Simulation summary

NbO(100) on BaGeO3(001) by r2SCAN+rVV10 with HSE06 band edges (remark: this method failed a lab check: a barrier's change between two metals on one substrate) -> electron barrier 0.52 eV, hole barrier 4.99 eV
film of TiN(100) on AlSb(110) by r2SCAN+rVV10 -> shortest distance across 1.98 Å, interface dipole -1.68 eV
Mg2NF(001) grown on Ca4As2O(001) by r2SCAN+rVV10 with HSE06 band edges -> valence offset (film less substrate) -1.13 eV, conduction offset (film less substrate) 0.69 eV
Fm-3m ZrC(100) on R3m BaTiO3(11-20) by r2SCAN+rVV10 -> shortest distance across 2.14 Å, interface dipole 0.56 eV
substitutional Se on the Si site at the ScSi(010)/Si(001) interface, 0.42 × 10¹⁴ atoms per square centimeter by r2SCAN (remark: the Fermi level reaches a band edge; an idealized interface; this method failed its lab check) -> shift of the electron barrier (doped less clean) 0.02 eV
I-42d AgAlS2(101) on I-42d CuInS2(101), fit 2 by r2SCAN+rVV10 with HSE06 band edges (remark: this method missed its lab check) -> valence offset (film less substrate) -0.87 eV, conduction offset (film less substrate) 1.14 eV
a-Al2O3 covered by crystalline Zr3YN4, with 7 interfacial O atoms per nm² by r2SCAN (remark: a learned potential made the glass; this method failed its lab check) -> effective work function 5.057 eV
GaGeTe/ZrNCl bilayer by r2SCAN+rVV10 with HSE06 band edges -> electron barrier from the lower sheet into the upper 0.829 eV
Ti2Pd3/InGaAs2(110) interface by r2SCAN -> interface energy 0.54 J/m²
PrBr3(10-10) grown on InGaAs2(100) [zincblende (110)] by r2SCAN+rVV10 with HSE06 band edges (remark: 4f levels left out) -> valence offset (film less substrate) -2.75 eV, conduction offset (film less substrate) 1.00 eV
HfSiO4(101) (zircon structure) covered by Ru(0001) by r2SCAN+rVV10 (remark: this method failed a lab check: a work of adhesion's change between two substrates) -> work of separation 1.39 J/m², work of adhesion (at most twice the metal's surface energy) 1.39 J/m², contact angle 125 degrees
ZrN(001) (rock salt structure) covered by CuZn(110) by r2SCAN+rVV10 -> work of separation 2.23 J/m², work of adhesion (at most twice the metal's surface energy) 2.23 J/m², contact angle 68 degrees, spacing 2.45 Å
HfSiO4(101) (zircon structure) covered by Pt(111) by r2SCAN+rVV10 -> spacing 2.36 Å
TiB2/3C-SiC(110) interface by r2SCAN -> interface energy 3.08 J/m²
Im-3m Ta(110) on P4/mbm V3B2(201) by r2SCAN+rVV10 -> work of separation 5.54 J/m², shortest distance across 2.32 Å, contact potential 0.31 eV
CaMg2/AlN(0001) interface by r2SCAN with HSE06 band edges (remark: this method failed its lab check) -> electron barrier 2.35 eV, hole barrier 3.26 eV
monolayer GeSe supported on Mo(110) by r2SCAN+rVV10 with HSE06 band edges (remark: the sheet didn't stay whole; this method failed a lab check: a barrier's change between two contacts, against spectra) -> electron barrier 1.141 eV, hole barrier 0.73 eV
film of Rh(100) on Hg2GeSe4(001) by r2SCAN+rVV10 (remark: this method failed a lab check: work of separation) -> work of separation 2.39 J/m²
AuCu on ZnO(0001) by r2SCAN with HSE06 band edges (remark: this method failed its lab check) -> electron barrier 0.39 eV, hole barrier 2.11 eV
Ni(111) on HfSiO4(100) (zircon structure) by r2SCAN+rVV10 with HSE06 band edges -> electron barrier 2.88 eV
P42/mnm MgTa2O6(100) on P4/nmm PbBrF(001) by r2SCAN+rVV10 -> work of separation 0.29 J/m², shortest distance across 2.35 Å, interface dipole 0.31 eV
a-Ti0.9Ta0.1O2.05/3C-SiC stack by r2SCAN with hybrid band edges (remark: a learned potential made the glass; this method failed its lab check) -> electron barrier 0.853 eV, hole barrier 1.579 eV
OsO2/CdSe(0001) interface by r2SCAN with HSE06 band edges (remark: this method failed its lab check) -> electron barrier 0.64 eV, hole barrier 0.78 eV
β-Al0.25In0.25Ga1.5O3/β-Ga2O3, strained to β-In0.25Ga1.75O3 (010) by a dielectric-dependent hybrid + SOC -> electron barrier from the first layer into the second -0.035 eV, theoretical first layer's gap 4.904 eV, theoretical second layer's gap 4.856 eV